Calculations on In2AlP3 (space group P3m1) (-1% biaxial strain in the (11-20) plane) with DFT (PBE) (remark: doubtful) yield a low-frequency dielectric constant of 12.7. Calculations on ZnMgO₂ (space group R3m, no. 160) (+2.4% axial strain along [112̄0] at fixed cross-section) with DFT (PBE) yield a low-frequency dielectric constant of 8.2. In the lab, unstrained SiO2 (amorphous, vitreous silica) shows a static permittivity of 3.8 (293 K). With DFT (PBEsol), we obtain for SiO₂ (space group Ama2, no. 40) ((100) in-plane biaxial strain of -1%) a low-frequency dielectric constant of 3.9. Experiment gives unstrained LiCl (NaCl type, Fm-3m) a static permittivity of 11.05. With DFT (PBE), we obtain for wurtzite LiCl (uniaxial strain ∥ [0001]: +0.8%) a low-frequency dielectric constant of 4.8. Calculations on Al₂InGaO₆ (space group P3̄m1, no. 164) with DFT (PBEsol) yield a low-frequency dielectric constant of 12.0. With DFT-LDA, we obtain for HgCs₂F₄ (space group I4/mmm, no. 139) ((001) in-plane biaxial strain of -1.5%) a low-frequency dielectric constant of 11.4. With DFT-LDA, we obtain for BaCdPF (space group P4/nmm) (remark: doubtful) a low-frequency dielectric constant of 17.4. In experiments on YAlO3 (phase not stated), the static permittivity is 16 (77 K, at 10 GHz). With DFT (PBEsol), we obtain for YAlO3 (space group R-3c) a low-frequency dielectric constant of 56.5. Experiment gives MgTe (P63mc) a static permittivity of 6.1 (β, wurtzite). Calculations on wurtzite MgTe (space group P63mc) with DFT (PBE) yield a low-frequency dielectric constant of 8.0. With DFT (PBEsol), we obtain for LaRbS₂ (space group R3̄m, no. 166) a low-frequency dielectric constant of 12.6. With DFT (PBEsol), we obtain for GaInS₂ (space group Pmn2₁, no. 31) (same cell size and shape as InGaSe₂) a low-frequency dielectric constant of 17.1. With r2SCAN meta-GGA, we obtain for InY₂N₃ (space group P3̄m1, no. 164) (under 5 GPa) a low-frequency dielectric constant of 36.0. Measurements on unstrained Ba0.5Sr0.5TiO3 (alloy, Pm-3m) find a static permittivity of 1164 (ceramic, 298 K). Calculations on Ti₂SrBaO₆ (space group P4mm, no. 99) (same cell size and shape as SrPbTi₂O₆) with DFT (PBEsol) yield a low-frequency dielectric constant of 216.1. With DFT (PBE), we obtain for CsRbI2 (space group P-3m1) a low-frequency dielectric constant of 6.0. Calculations on CuK₅Sb₂ (space group R3̄m, no. 166) ((0001) in-plane biaxial strain of +2.4%) with DFT (PBEsol) (remark: doubtful) yield a low-frequency dielectric constant of 16.5. Calculations on InScYN₃ (space group P3m1, no. 156) (+3% shear deformation between [112̄0] and [11̄00]) with DFT (PBE) yield a low-frequency dielectric constant of 51.7. When unstrained NbYBa2O6 (Fm-3m) is measured, the static permittivity is 29 (ceramic, 300 K, at 4.9 GHz). Calculations on cubic double perovskite NbYBa₂O₆ (same cell size and shape as Ba₂ScNbO₆) with DFT (PBE) yield a low-frequency dielectric constant of 50.6. With DFT (PBE), we obtain for ScNaF₄ (space group R3̄m, no. 166) a low-frequency dielectric constant of 18.1. As measured, AlP (cubic, F-43m) at ambient pressure has a static permittivity of 9.6. Calculations on zinc-blende AlP (space group F4̄3m, no. 216) (under 6 GPa) with RPBE+D3 yield a low-frequency dielectric constant of 9.9. With r²SCAN+D3(BJ)-ATM, we obtain for SiSSe (space group P3m1, no. 156) a low-frequency dielectric constant of 11.9. Calculations on AgScCl₄ (space group P2/m, no. 10) with PBE+D3(BJ) yield a low-frequency dielectric constant of 8.6. Calculations on ZrCl4 (space group P2/c) (-3.6% biaxial strain in the (001) plane, other dimensions held) with PBE+D3(BJ) yield a low-frequency dielectric constant of 6.8. In experiments on unstrained GaP (zincblende, F-43m), the static permittivity is 11.1 (300 K). Calculations on GaP ((001) in-plane biaxial strain of +1.6%) with DFT (PBE) yield a low-frequency dielectric constant of 13.3. Calculations on antifluorite Rb₂S (space group Fm3̄m, no. 225) (under 2 GPa) with DFT (PBEsol) yield a low-frequency dielectric constant of 5.6.